First-principles data

When Mg2PdZn6 [C2/m] is calculated with r2SCAN, the compression modulus is 80 GPa.
We ran r2SCAN on Ag2IrY8 [C2/m] and found that its net spin magnetisation including spin-orbit coupling is 1.02 μB per formula unit.